Formula & Space group & Case & Theory & Result & experiment \\
\hline
tetragonal UAsTe & #129 & (001) plane strained biaxially by +1.5% & LDA & D(E) averaged from about 0.2 eV below to about 0.2 eV above E$_{F}$ 2.894 states/eV per atom; spin polarization around the Fermi energy 86.48 %; maximum local spin moment 1.961 Bohr magnetons & unstrained UAsTe (I4/mmm): ordered moment = 1.29 μB (for U, neutron diffraction) \\
monoclinic Ti$_{2}$ZnTe$_{4}$ & #12 & - & WC & D(E) averaged from about 0.2 eV below to about 0.2 eV above E$_{F}$ 0.822 states/eV per atom & - \\